First-principles data

Formula  Functional  Remark  Valence offset (film less substrate) [eV]  Conduction offset (film less substrate) [eV]
strontium chloride (111) (Fm3̄m)/indium phosphide (110) (F4̄3m) heterostructure, lattice match 3  r2SCAN+rVV10 with HSE06 band edges  -  -3.05  2.21
silver aluminum sulfide (101) (I4̄2d)/Rb₂HgO₂(001) (I4/mmm) heterostructure  r2SCAN+rVV10 with HSE06 band edges  -  -1.15  -1.35
barium peroxide (001) (I4/mmm)/NiSi₃P₄(100) (I4̄2m) heterostructure  r2SCAN+rVV10 with HSE06 band edges  -  -0.230  2.71
Sr₃P₄(100) (Fdd2)/molybdenum diselenide (0001) (P6₃/mmc) heterostructure  r2SCAN+rVV10 with HSE06 band edges  -  0.207  0.307
F-43m InAs(110) on I-42d CuGaS2(110)  r2SCAN+rVV10 with HSE06 band edges  -  0.239  -1.65
P-3m1 CaZn2As2(10-11) on Cmme Pb2OClF(010)  r2SCAN+rVV10 with HSE06 band edges  -  3.30  1.18
P42/mnm ZnF2(110) on P21/c TaON(11-1)  r2SCAN+rVV10 with HSE06 band edges  -  -2.48  0.597
F-43m GaSb(110) on Pnma YF3(010)  r2SCAN+rVV10 with HSE06 band edges  -  6.29  -3.41
titanium trisulfide (001) (P2₁/m)/scandium oxide (110) (Ia3̄) heterostructure  r2SCAN+rVV10 with HSE06 band edges  -  0.493  -4.11
NaTmS₂(101̄4) (R3̄m)/lanthanum oxide (110) (Ia3̄) heterostructure  r2SCAN+rVV10 with HSE06 band edges  4f levels left out  1.55  -0.189
silicon(100) (Fd3̄m)/lithium oxide (111) (Fm3̄m) heterostructure  r2SCAN+rVV10 with HSE06 band edges  -  3.41  -2.14
Pbam Bi2Al4O9(100) on Cmc21 BaMgF4(010)  r2SCAN+rVV10 with HSE06 band edges  -  2.92  -2.68